According to DFT (PBEsol), FeNiB2 in Pmc2_1 has a theoretical band gap of 0.00 eV.
According to optB88-vdW, the point defect Cl_S (site 4 of 4) in Mo3ReS8 in Pmm2 (6.25% Cl) (remark: doubtful: the average over energy may be far from the value at the Fermi level itself, and can even change the other way) has a density of states within about 0.4 eV of the Fermi level of 0.358 states/eV per atom.
According to PET-OMAD-S (machine-learned potential), an atomically thin sheet of In2Ga2SeS3 has an energy of mixing from InGaS2 and InGaSe2 as such sheets of 9.560 meV/atom.
At the DFT (PBEsol) level, the point defect Ta_W in a sheet of WTe2 (25% Ta) shows a work function of 4.73 eV.
According to PET-MAD-S 1.6 (machine-learned potential), RuIr in P-6m2 has a formation energy of -0.04 eV per atom.
According to PBE+D3(BJ), a (001)-oriented surface of beta-CsCl (6.9 Å film) has an ionization potential of 5.62 eV. In experiments on CsCl (Pm-3m), the ionisation energy is 7.71 eV (photoelectric threshold).
At the DFT (PBE) level, In2Ga4PSb5 in Pm shows a formation energy of -0.15 eV per atom.
According to DFT-LDA, the neutral point defect V_Ag in rock-salt AgCl (32-atom cell, Ag-rich) has a formation energy of 0.01 eV.
At the MACE-MPA-0 (machine-learned potential) level, LiCuBi2O6 in R32 shows a transverse speed of sound in a polycrystal of 2.140 km/s and an elastic Debye temperature of 300.8 K.
According to DFT (PBEsol), fluorite-type NiSi2 has a formation energy of -0.45 eV per atom. In the lab, it shows a formation enthalpy of -86.5 kJ/mol (298 K).
At the r2SCAN meta-GGA level, a neutral Te-on-Se antisite (next to 4 Be) in Be2Zn3Se2Te3 in Cm (30-atom cell, from the pure elements) (remark: doubtful: it includes the strain energy of another functional's geometry) shows a formation energy of 0.42 eV.
At the DFT (PBE) level, a (11-20)-oriented surface of ordered In0.5Al0.5Sb in R3m (4.5 Å film) (remark: doubtful: it includes the strain energy of another functional's geometry) shows a surface energy of 0.38 J/m².
According to DFT (PBEsol), the (110) surface of zinc-blende GaBi in F-43m (13.4 Å film) has a mean distance to the nearest neighbour of 2.730 Å, a distance between the film's outermost nuclei of 11.78 Å and a shortest distance between two atoms of 2.716 Å.
At the PBEsol+D3(BJ) level, a (100) surface slab of InBi (about 10 Å thick, with As for the outermost Bi) shows a density of states within about 0.2 eV of the Fermi level of 0.290 states/eV per atom.
According to DFT (PBE), TlAg3Se2 in C2/m has a hole mass (harmonic mean over directions) of 0.297 m_e.
At the PBE0@PBE level, Bi2Se3 in C2/m shows a theoretical band gap of 1.10 eV. In the lab, Bi2Se3 (phase not stated) shows a band gap of 0.3 eV (approximate value).